First-principles data

Within DFT-r2SCAN, ZrCuAl in P-6m2 is found to have a mass density of 5.966 g/cm3, a lattice parameter a of 4.213 Å and an average Al-site bond length (3 nearest neighbors) of 2.453 Å. Within LDA+SOC, C1 Nb2 in Pnnm, #58 is found to have a density of electronic states g(E) within roughly 0.2 eV on either side of the Fermi level of 0.468 states/eV per atom. Within DD-RSH-CAM, O2 Sr1 in C2/c, #15 (external pressure of 5 GPa) is found to have a computed band gap of 6.64 eV. C1 N1 Nb3 O1 in Imm2, #44 was studied in optPBE-vdW, where its mean atomic volume equals 11.9 A^3/atom. Mn3Al in Fm-3m was studied in DFT-r2SCAN (remark: not the ground state; doubtful), where its lowest ω_opt(Γ) (< 0 if imaginary) equals 209.1 cm^-1. Pb1 S4 Sn2 Zn1 in Cm, #8 (ε_biax = +1.5% in the (100) plane) was studied in DFT-HSE06, where its mean atomic volume equals 26.1 A^3/atom. Ag2MnSnS4 in I-42m was studied in DFT-HSE06, where its ΔEf equals -0.37 eV per atom. Within DFT-r2SCAN, C1 Si4 Sn1 in Imm2, #44 (external pressure of 12 GPa) is found to have a lattice parameter a of 3.457 Å, a lattice parameter b of 3.706 Å, a lattice constant c of 15.70 Å, a mass density of 4.013 g/cm3, a mean nearest-neighbour distance of 2.137 Å and a distance from tin to the closest atom in its first coordination shell of 2.188 Å. Within DFT (LDA), F2 Se2 Sr2 Zn1 in P-4m2, #115 is found to have a lowest ω_opt(Γ) (< 0 if imaginary) of 86.72 cm^-1. Within r2SCAN+SOC, Ba1 Sn1 Zn1 in P63/mmc, #194 is found to have a ΔEf of -0.64 eV per atom. Within MACE-MPA-0 (machine-learned potential), Sc2 Se1 in P4/nmm, #129 (at the lattice parameters of Sc2S) (remark: without LO-TO splitting) is found to have a maximum zone-center phonon frequency (no LO-TO splitting) of 238 cm^-1. Nb1 Ru1 Ta2 in P4/mmm, #123 (ε_biax = -1.5% in the (100) plane) was studied in DFT-HSE06, where its mean atomic volume equals 16.3 A^3/atom. Within DFT-r2SCAN, P1 Pd1 Y1 in P63/mmc, #194 is found to have a mean atomic volume of 18.8 A^3/atom. Within r2SCAN0+SOC, Al2 As3 In3 Sb2 in R3m, #160 (-1% uniaxial deformation along [1-100]) is found to have a computed direct gap Eg,dir of 0.856 eV, an elastic strain energy of 0.792 meV atom⁻¹ and an axial stress under uniaxial loading (tensile positive) of -0.910 GPa. Ag1 Cu1 In1 in I4mm, #107 (ε_biax = -4.5% in the (100) plane) was studied in TM, where its density of electronic states g(E) within roughly 0.2 eV on either side of the Fermi level equals 0.241 states/eV per atom, its mean magnitude of the group velocity on the Fermi surface equals 11.79 10⁵ m/s, its elastic strain energy equals 4.348 meV atom⁻¹ and its direction-averaged in-plane stress σip (positive for tension) equals -1.010 GPa. Within DFT-r2SCAN, C5 Nb1 Si3 Ti1 in P3m1, #156 is found to have a mean atomic volume of 11.7 A^3/atom.